perovskite (SrZrO3)_8 containing 1 substitutional Mg at Sr positions (stress-free, space group Pm, pseudocubic axes a ≤ b ≤ c) was studied in PBEsol on r2SCAN+rVV10 geometries (remark: not checked against measurements), where its mean Born effective charge of Zr along a equals 5.96 e, its mean Born effective charge of Zr along b equals 5.83 e, its mean Born effective charge of Zr along c equals 5.75 e, its mean Born effective charge of O along a equals -2.80 e, its mean Born effective charge of O along b equals -2.75 e and its mean Born effective charge of O along c equals -2.73 e.